crystal & symmetry & theory & result \\
\hline
PSI & P212121 & HSE06 & theoretical least direct gap 2.93 eV; theoretical band gap with spin-orbit coupling 2.76 eV; theoretical least direct gap with spin-orbit coupling 2.77 eV \\
triclinic Co3Cr4P6O24 & P-1 & r2SCAN+U & electron effective mass 4.90 electron masses \\
CaNTe & P21/c & r2SCAN+rVV10 & hole mass (along b) 0.25 m_e; hole mass (along c) 0.82 m_e; hole mass (normal to the bc plane) 3.2 m_e \\
tetragonal Zn2YCa2 & P4/mbm & r2SCAN & elastic constant (C11) 59.5 GPa; elastic constant (C12) 32.7 GPa; elastic constant (C13) 24.3 GPa; elastic constant (C33) 60.1 GPa; elastic constant (C44) 29.9 GPa; elastic constant (C66) 17.3 GPa \\
Sc7Ni3 & P63mc & r2SCAN & magnetisation 0.15 T; spin polarisation at Fermi level 27 % \\
tetragonal CoK2I5 & I4mm & r2SCAN+U+rVV10 & states at Fermi level with spin-orbit coupling 0.14 per eV per atom \\
orthorhombic Ag2Ru2La7 & Cmmm & r2SCAN & mean interband ε2 from 800 to 2500 nm 35 \\
orthorhombic PtGd & Pnma & r2SCAN & interband ε2 (3 eV) 15; interband ε2 (5 eV) 8.2 \\
monoclinic Ti2K5S6 & C2/c & r2SCAN+rVV10 & mean Bader basin volume (K) 22.7 Å³; mean Bader basin volume (Ti) 10.8 Å³; mean Bader basin volume (S) 40.4 Å³ \\
Tl5I4Br & Immm & r2SCAN+rVV10 & electron density of states mass 0.79 m_e; effective density of conduction states at 300 K 1.8e+19 per cm³; distance to the next conduction band 0.23 eV; hole mass 0.42 m_e; hole density of states mass 0.91 m_e; effective density of valence states at 300 K 2.2e+19 per cm³ \\
Sc4RhTe & Pnma & r2SCAN & formation energy -0.84 eV per atom \\
V2Ir3Pt & Cmmm & r2SCAN & colour CIELAB (L*) 85; colour CIELAB (a*) 1; colour CIELAB (b*) -2; colour CIELAB (C*) 2 \\